DFT results

cubic La4Rh7Ga6 in Im-3m | r²SCAN | La 5d PDOS per atom integrated over occupied states 2.1 | barycentre of the filled part of the La 5d band referenced to the Fermi energy -2.79 eV | La 4f PDOS per atom integrated over occupied states 0.2 | barycentre of the filled part of the La 4f band referenced to the Fermi energy -1.77 eV | Rh 4d PDOS per atom integrated over occupied states 8.3 | barycentre of the filled part of the Rh 4d band referenced to the Fermi energy -2.25 eV
CrTiBr6 in C2/c | r2SCAN+U+rVV10 | Cr 3d PDOS per atom integrated over occupied states 4.5 | mean energy of the filled chromium 3d states measured from the valence band edge -2.99 eV | Ti 3d PDOS per atom integrated over occupied states 2.5 | mean energy of the filled titanium 3d states measured from the valence band edge -2.15 eV | Br 4p PDOS per atom integrated over occupied states 5.4 | mean energy of the filled bromine 4p states measured from the valence band edge -2.72 eV
rhombohedral Ni3Se4 in R-3m | r2SCAN+rVV10 | Ni 3d PDOS per atom integrated over occupied states 8.7 | barycentre of the filled part of the Ni 3d band referenced to the Fermi energy -2.35 eV | Se 4p PDOS per atom integrated over occupied states 4.4 | barycentre of the filled part of the Se 4p band referenced to the Fermi energy -3.78 eV
RbAmGeS4 in P21 | r2SCAN+rVV10 | Rb 4p PDOS per atom integrated over occupied states 6.0 | mean energy of the filled rubidium 4p states measured from the valence band edge -10.48 eV | Am 6d PDOS per atom integrated over occupied states 1.9 | Am 5f PDOS per atom integrated over occupied states 6.3 | mean energy of the filled americium 5f states measured from the valence band edge -0.80 eV | Ge 4s PDOS per atom integrated over occupied states 1.1